DFT results

Task: estimate the DFT (r2SCAN) result for InSnBi (F-43m).
Answer: average DOS within approximately ±0.2 eV of the Fermi level 0.375 states/eV per atom and mean Fermi speed 7.008 10⁵ m/s

Q: What does optB88-vdW give for CoAuBi₃ (P2₁/m) (+2% biaxial strain in the (001) plane)?
A: The average DOS within approximately ±0.2 eV of the Fermi level is 0.621 states/eV per atom.